Calculated properties

Formula & Symmetry & Case & Method & Remark & Result \\
\hline
galena (PbS) & Fm$\bar{3}$m, No. 225 & $\mathrm{Ge_{S}}$ center & HSE06 & - & nearest-neighbor Ge-S distance (charge state +2) 2.31 Å; germanium displacement from the lattice site in the +2 charge state 0.83 Å; nearest-neighbor Ge-Pb distance (charge state -1) 2.89 Å; germanium displacement from the lattice site in the -1 charge state 0.00 Å \\
amorphous InGaZnO_x (In/Ga/Zn molar ratio 4/1/1) & - & Ga atom (bonded to 4 O at 1.82 to 1.89 Å) (the lower in coupling of 2 such), quenched structure 7, no defects & HSE06 on r²SCAN geometries & such values missed their lab check; a learned potential made the glass & nuclear quadrupole coupling constant C_Q of ⁷¹Ga 12.2 MHz \\
[Hf(HPO$_{4}$)(OH)(H$_{2}$O)$_{4}$]+ (solvent: water) & - & pentagonal bipyramidal, singlet, ligand bound by 2 phosphoryl O, protonated at phosphoryl O; ligand, in any protonation state: phosphate & B3LYP-D4/C-PCM with 12 explicit outer waters & - & average Hf–O(phosphoryl) bond length 2.188 Å; average hafnium–hydroxide bond distance 2.019 Å; mean bond length ⟨Hf–O$_{w}$⟩ 2.221 Å; number of hydrogen bonds donated to outer-sphere water molecules 9; count of accepted hydrogen bonds from outer-sphere water 5 \\
amorphous gallium-zinc oxide (2:1 Ga:Zn) & - & Ga atom (bonded to 4 O; to 5 O without the defect; 1.45 Å from the defect) at an O vacancy (charge 0; the missing O was bonded to 3 Ga; nearest metals Ga at 1.4 Å, Ga at 2.2 Å, Ga at 2.8 Å, Zn at 3.3 Å and Ga at 3.3 Å) & LAK on r²SCAN geometries & such values missed their lab check; a learned potential made the glass & nuclear quadrupole coupling constant C_Q of ⁷¹Ga 11.7 MHz \\
zircon-type ZrSiO$_{4}$ & - & $\mathrm{Mg_{Si}}$ center, using elemental reference phases for the atomic chemical potentials & rev-vdW-DF2 with HSE06 band edges & not converged with the cell's size; not checked against measurements & midgap formation energy 3.56 eV; ground-state defect charge for E$_{F}$ − E$_{V}$ = E$_{g}$/2 -2 e \\
GaN(0001), with OH on three in four of the top Ga atoms and H2O on the rest, after adsorbing 1.9 HF per nm² & - & removal of one surface atom as NH3(g), 1.05 nm² cell & HSE06//r²SCAN+rVV10 & not checked against measurements; a rebuilt layer, which a real surface needn't reach; an upper bound; the polar slab has an unscreened field; the starting surface has a lower form & lowest removal energy found among the sites, with any ligands supplied by the surface 1.00 eV \\
OH-terminated α-cristobalite SiO$_{2}$(101) with 4.9 single Si-OH groups per nm² & - & band of the O-H stretch of weakly hydrogen-bonded OH bonded to Si (the higher in wavenumber of 2 such; 2 modes per cell) at the reacting site before the step Ge-O-H* + HfCl4 → Ge-O-HfCl3* + HCl (earlier: GeCl4 binds at O-H and loses Cl as HCl, then H2O replaces the grafted group's Cl with OH, releasing HCl (three times)), 1.6 nm² surface cell & rev-vdW-DF2 & not checked against measurements & infrared intensity per cell for polarization perpendicular to the surface 4.7 km/mol \\
In-doped polar orthorhombic HfO$_{2}$ (Pca2₁) with In on 6.25% of cation sites and charge-compensating vacancies on 1.56% of O sites & - & uniform switching with polar-spacer interchange, (001) film, ε$_{biax}$ = +2%, one quasirandom Hf$_{30}$In$_{2}$O$_{63}$ cell & HSE06 on r²SCAN+rVV10 geometries & not checked against measurements; the path passes a structure below both polar states; may be too low, as this method's own top may lie elsewhere & polarization reversal barrier 13.8 meV per formula unit \\
NiSi$_{2}$ & Fm$\bar{3}$m, No. 225 & random distribution of W on the Ni sublattice, concentration 36% on the nickel sublattice, 12.1 per 100 sites overall & LDA on PBEsol geometries & many defects may have changed form on relaxing; a cell changed shape, which a film might not allow; not fully relaxed & density of states at the Fermi level 0.29 states/(eV atom) \\
4H-SiC & - & $\mathrm{Re_{C}}$ center, 4H stacking, cubic-like k site of C, charge +1, 2 unpaired electrons, Re relaxed away from the site, free-carrier–phonon scattering omitted, defect density 1×10²⁰ cm⁻³, at 300 K, within the RTA & r²SCAN + T-matrix and Boltzmann transport & this method missed its lab check on dopants that give free carriers; the defect's scattering is probably a little low; leaves out scattering by the defect's spin or reorientation & phonon frequency at 50% cumulative lattice thermal conductivity 2.6 THz; cutoff phonon mean free path for 50% accumulation of κ$_{lat}$ 160 nm \\
reaction MoH2Cp2* + H* → MoHCp2* + H2* on Si-terminated Mo5Si3(110) & - & - & optB88-vdW//rev-vdW-DF2 & this method puts whole depositions too far uphill & ΔE$_{rxn}$ (species adsorbed separately) 0.26 eV \\
amorphous indium-zinc oxide (2:1 In:Zn) & - & O atom (of a hydroxyl; neighbours Zn at 2.05 Å (which has 4 O), In at 2.13 Å (6 O), In at 2.26 Å (5 O); H at 0.983 Å; 0.98 Å from the defect) at interstitial H (charge -1; as a hydroxyl; nearest metals In at 2.4 Å, In at 2.5 Å, Zn at 2.6 Å, In at 2.7 Å and In at 2.8 Å) & LAK ΔSCF on r²SCAN geometries & a learned potential made the glass; it may ionize in a larger cell; metals trap two of the electrons, and in HSE06 such forms are almost never as stable as charge +1; includes a lasting rearrangement of the glass; without the cell's charged background, about 0.2 eV higher per unit of positive charge & O 1s core-level binding energy shift relative to the O average in the defect-free film 1.37 eV \\
the gas-phase ligand exchange NiCp(NO) + AlH3 → NiH(NO) + AlH2Cp & - & - & ωB97X-D3(BJ) & spin-contaminated & relative entropy ΔS of the singlet TS in step 1 of 2 at 298 K and 1 bar (separated reactants as zero) -131.0 J/(mol K); zero-point correction to the barrier measured from the separated reactants for step 1 of 2 on the singlet pathway 5.4 kJ/mol \\
C & Fd$\bar{3}$m, No. 227 & S substituting for C at the Lomer dislocation, Burgers vector 1/2⟨110⟩, line along ⟨110⟩, glide plane (001), core structure: 5/7 ring, one defect per 10.1 Å of line & r2SCAN & not checked against measurements; the crystal between the cell's cores is strongly sheared & charge transition level ε(+2/+1) at the dislocation core, relative to the bulk VBM 0.10 eV; charge transition level ε(+1/0) at the dislocation core, relative to the bulk VBM 1.49 eV; charge transition level ε(0/-1) at the dislocation core, relative to the bulk VBM 3.16 eV; charge transition level ε(+2/+1) in the bulk, relative to the VBM 1.87 eV; charge transition level ε(+1/0) in the bulk, relative to the VBM 3.18 eV \\
Ti$_{2}$AlC & P6$_{3}$/mmc, No. 194 & F at a vacancy trap on the C sublattice, F adjacent to 6 Ti & r2SCAN & - & net Bader charge of fluorine -0.89 e; V$_{Bader}$(F) 9.3 Å³ \\
Si(100)-(2×1), with one H on each dimer atom & - & one impact of a neutral 15 eV Ar atom, incident along the normal, aimed at a point 0.1 Å from the middle of the widest gap between the top atoms, on a line that passes 1.91 Å from Si 1.2 Å below the top and 0.15 Å from Si 2.5 Å below the top, slab at 0 K & PBEsol molecular dynamics & not checked against measurements; one trajectory, not a mean & kinetic energy of the scattered Ar 0.89 eV; final-to-initial energy ratio of scattered Ar 5.9 % \\